Calculated properties

According to PBEsol, Co solute substituting for Ir at the 60° dislocation with Burgers vector 1/2⟨110⟩ in cubic iridium in Fm-3m (b = 1/2⟨110⟩, line direction ⟨110⟩, slip plane (111), defect spacing of 8.1 Å along the line) (remark: the same calculation in r2SCAN missed its lab check in other metals) has a defect–dislocation interaction energy, with attraction counted as positive of 0.52 eV.
At the r2SCAN on PBEsol geometries level, O on an interstitial site at the 1/2⟨111⟩ dislocation of screw character in cubic molybdenum in Im-3m (b = 1/2⟨111⟩, line direction ⟨111⟩, defect spacing of 8.1 Å along the line) (remark: this method missed its lab check in other metals) shows a defect–dislocation interaction energy, with attraction counted as positive of 1.72 eV.
At the HSE06 on r2SCAN geometries level, the vacancy on the N sublattice near the core of the pure-screw threading dislocation with b = [0001] in hexagonal gallium(III) nitride in P63mc ([0001] Burgers vector, [0001] line, energetically preferred core among those found, defect–defect distance along the line 10.4 Å) (remark: the same calculation in r2SCAN missed its lab check in Si) shows a binding energy to the dislocation (positive = attractive) at a Fermi level 1.36 eV above the VBM of 2.91 eV and a binding energy to the dislocation (positive = attractive) at a Fermi level 3.07 eV above the VBM of 4.68 eV.
At the r²SCAN level, H interstitial at the perfect screw (0°) dislocation in cubic silicon in Fd-3m (Burgers vector 1/2⟨110⟩, line along ⟨110⟩, core structure: glide set, reconstructed with a double period, one defect per 15.4 Å of line) (remark: this method missed its lab check) shows a binding energy to the dislocation (positive = attractive) at a Fermi level 0.21 eV above the VBM of 0.82 eV and a binding energy to the dislocation (positive = attractive) at a Fermi level 0.57 eV above the VBM of 1.04 eV.
According to RPBE on PBEsol geometries, Bi_W at the 71° mixed 1/2⟨111⟩ dislocation in cubic tungsten in Im-3m (b = 1/2⟨111⟩, line direction ⟨111⟩, slip plane (110), defect spacing of 8.2 Å along the line) (remark: the same calculation in r2SCAN missed its lab check) has a defect–dislocation interaction energy, with attraction counted as positive of 2.06 eV.
According to dielectric-dependent r2SCAN hybrid on r2SCAN geometries, B_C at the Si-core 90° Shockley partial in the basal plane of hexagonal silicon carbide in P63mc (4H polytype, Burgers vector 1/3⟨1-100⟩, line along ⟨11-20⟩, glide plane (0001), core structure: glide set, with the double-period reconstruction, one defect per 12.3 Å of line) (remark: the same calculation in r2SCAN missed its lab check in Si) has a binding energy to the dislocation in charge state -1 (positive = attractive) of 0.97 eV.
According to r²SCAN, S_As at the perfect screw dislocation in cubic gallium(III) arsenide in F-43m (Burgers vector 1/2⟨110⟩, line along ⟨110⟩, core structure: glide set, reconstructed with a double period, one defect per 16.0 Å of line) (remark: this method missed its lab check in Si) has a binding energy to the dislocation (positive = attractive) at a Fermi level 0.14 eV above the VBM of 0.54 eV and a binding energy to the dislocation (positive = attractive) at a Fermi level 0.79 eV above the VBM of 1.33 eV.
According to r2SCAN on PBEsol geometries, interstitial oxygen atom at the 1/2⟨110⟩ edge dislocation in cubic copper in Fm-3m (b = 1/2⟨110⟩, line direction ⟨112⟩, slip plane (111), defect spacing of 8.7 Å along the line) (remark: this method missed its lab check) has a defect–dislocation interaction energy, with attraction counted as positive of 0.60 eV.